Calculated properties

Within DD-PBE0 on HSE06 geometries, the O–O complex (Oᵢ–Oᵢ) in c-diindium trioxide (charge +1, spin 1/2, about C1 symmetry, nucleus: In with 6 O at 2.11 to 2.24 Å, 4.63 Å from the atom with the most spin) is found to have a quadrupolar coupling constant C_Q of ¹¹⁵In of 143 MHz and a N↑ − N↓ in the atom's Voronoi cell of 0.000 electrons.
Within r2SCAN on HSE06 geometries, Fe replacing Ga in indium gallium zinc oxide in P2/m (Ga and Zn ordered in rows, charge 0, spin 5/2, about Cs symmetry, nucleus: In with 6 O at 2.15 to 2.21 Å, 3.62 Å from the atom with the most spin, mean of 2 alike) is found to have a quadrupolar coupling constant C_Q of ¹¹⁵In of 144 MHz and a N↑ − N↓ in the atom's Voronoi cell of 0.003 electrons.